α-cristobalite SiO2(101) slab with 4.9 single Si–OH groups per square nanometer of surface, reaction Ta-O-H* + SiCl4 → Ta-O-SiCl3* + HCl (next cycle's ligand exchange; following O-H* + TaCl5 → O-TaCl4* + HCl and then O-TaCl4* + H2O → O-TaCl3(OH)* + HCl and then O-TaCl3(OH)* + H2O → O-TaCl2(OH)2* + HCl and then O-TaCl2(OH)2* + H2O → O-TaCl(OH)3* + HCl and then O-TaCl(OH)3* + H2O → O-Ta(OH)4* + HCl; the grafted Ta is bonded to one O and one OH of the surface), slab area 1.63 nm² per cell
functional: r2SCAN+rVV10
remark: not checked against measurements
E_ads before reaction (negative = bound): -0.61 eV
reaction energy from separated reactants to separated products: -0.45 eV
reaction energy from separated reactants to separated products at the most favorable site found: -0.70 eV
reaction energy from isolated reactants to adsorbed products (before desorption): -0.80 eV
gaseous product desorption energy: 0.35 eV